DFT results

Formula & System & Method & Remark & Segregation energy from a substitutional site in bulk W (negative if bound) (most stable site) [eV] \\
\hline
Si at the Σ7 (321)[-111] symmetric tilt grain boundary in bcc W & one solute atom per 0.94 nm² & RPBE & the same calculation in r2SCAN missed its lab check & -1.19 \\